Calculated properties

## Cs6Fe4O9 [R-3]
r2SCAN+rVV10 results
formation energy: -1.74 eV per atom

## CaPtSi [P2_13]
PBE results
formation energy: -0.98 eV per atom

## CaAl2O4 [Fd-3m]
r2SCANh results
formation energy: -3.20 eV per atom
measured: CaAl2O4 (P21/c): formation enthalpy -560 kcal/mol (298 K)

## CsMgBr3 [P6_3/mmc]
PBE results
formation energy: -1.67 eV per atom

## KAgSe [I4_1/amd]
PBE results
formation energy: -0.69 eV per atom

## RaGe [Cmcm]
r²SCAN results
formation energy: -0.55 eV per atom

## defect chalcopyrite CdAl2Te4 [I-4]
PBE results
formation energy: -0.47 eV per atom

## AgI [P63cm]
r2SCAN+rVV10 results
formation energy: -0.24 eV per atom
measured: AgI (iodargyrite, P63mc): formation enthalpy -61.8 kJ/mol (298 K)

## TlCu2Br3 [Cmcm]
r²SCAN results
formation energy: -0.56 eV per atom

## Fe7Ir [Im-3m]
r²SCAN results
formation energy: -0.10 eV per atom

## Tl3PS4 [R3m]
r²SCAN results
formation energy: -0.50 eV per atom

## LiSrHTe [P3m1]
PBE results
formation energy: -1.03 eV per atom

## KLiCrO4 [P6_3]
r²SCAN results
formation energy: -2.15 eV per atom

## (H3O)CoBr3 [P2_1]
r²SCAN results
formation energy: -0.72 eV per atom

## TlCr2F7 [Imma]
r2SCAN+U results
formation energy: -2.80 eV per atom

## AgMgPt2O6 [Cmmm]
r²SCAN results
formation energy: -0.99 eV per atom

## LiTaSe3 [Pnma], no spin
r2SCAN+rVV10 results
formation energy: -0.97 eV per atom

## Th3SiAs2 [P4/nmm]
PBE results
formation energy: -1.15 eV per atom

## NaBeH3 [Pnma]
r²SCAN results
formation energy: -0.25 eV per atom

## GdBO3 [P2_1/m]
r²SCAN results
formation energy: -3.26 eV per atom

## MgSi(OH)6 [R3]
r2SCAN+rVV10 results
formation energy: -1.77 eV per atom

## V6BeSi [Pm-3]
PBE results
formation energy: -0.21 eV per atom

## WMoBr4Cl2 [C2/m]
r2SCAN+U+rVV10 results
formation energy: -0.88 eV per atom

## MnWCl5 [C222_1]
r2SCAN+U+rVV10 results
formation energy: -1.23 eV per atom